ordered Hf3.5Ti0.5ZnGeC2 in Aem2, #39, far configuration by HSE (remark: doubtful: it includes the strain energy of another functional's geometry) → interaction energy of the pair (negative for attraction) -0.008 eV
niobium dioxide (NbO2) in P21/c, #14, (001) face, 10.1 Å thick film by LDA → theoretical smallest direct gap 0.504 eV
MgO2 in Pa-3, (110) surface, 5.1 Å film by GGA-PBEsol → ionization energy 4.71 eV
ordered MgMnTe0.5Se1.5 in Fmm2, #42 by WC (remark: not the ground state) → magnetic moment 1.25 μB per atom